Computed values

At the PBEsol on HSE06 geometries level, the (Mg_{Zn} + Fᵢ) complex in InGaZnO₄ (P2/m, No. 10) (Ga and Zn ordered in rows, charge 0, spin 1/2, about C1 symmetry, nucleus: Ga with 4 O at 1.81 to 1.86 Å, 1.81 Å from the atom with the most spin) (remark: a lower, rearranged state exists; the isotropic part lacks core polarization) shows a ⁶⁹Ga isotropic hyperfine coupling of -63.6 MHz and an axial hyperfine coupling constant b of ⁶⁹Ga (with A∥ = a + 2b) of 0.07 MHz.
At the HSE06 level, Fe on Ga's site next to a vacancy of Ga in wurtzite GaN (P63mc) (charge -2, spin 3, about C1 symmetry, nucleus: Ga with 4 N at 1.92 to 1.96 Å, 4.5 Å from the atom with the most spin) (remark: the isotropic part lacks core polarization) shows a ⁶⁹Ga isotropic hyperfine coupling of -17.1 MHz and an axial hyperfine coupling constant b of ⁶⁹Ga (with A∥ = a + 2b) of -0.16 MHz.
At the HSE06 level, N on O's site in β-Ga2O3 (C2/m) (charge 0, spin 1/2, on the O site with 3 Ga at a mean 1.87 Å, about Cs symmetry, nucleus: Ga with 5 O at 1.95 to 2.11 Å and 1 N at 1.96 Å, 1.96 Å from the atom with the most spin) (remark: the isotropic part lacks core polarization) shows a ⁶⁹Ga isotropic hyperfine coupling of -111 MHz and an axial hyperfine coupling constant b of ⁶⁹Ga (with A∥ = a + 2b) of 1.99 MHz.
At the DD-PBE0 on HSE06 geometries level, the V_{Ga} defect in GaP (charge 0, spin 3/2, about Td symmetry, nucleus: Ga with 4 P at 2.36 to 2.38 Å, 2.36 Å from the atom with the most spin, mean of 12 alike) (remark: the isotropic part lacks core polarization) shows a ⁶⁹Ga isotropic hyperfine coupling of -8.38 MHz and an axial hyperfine coupling constant b of ⁶⁹Ga (with A∥ = a + 2b) of 1.67 MHz.
At the PBEsol on HSE06 geometries level, the (V_{Ga} + Hᵢ) complex in GaAs (charge 0, spin 1, about Cs symmetry, nucleus: Ga with 4 As at 2.44 to 2.47 Å, 2.44 Å from the atom with the most spin, mean of 2 alike) (remark: the ground state is unsure; not a gapped ground state in this method; the isotropic part lacks core polarization) shows a ⁶⁹Ga isotropic hyperfine coupling of -12.5 MHz and an axial hyperfine coupling constant b of ⁶⁹Ga (with A∥ = a + 2b) of 1.52 MHz.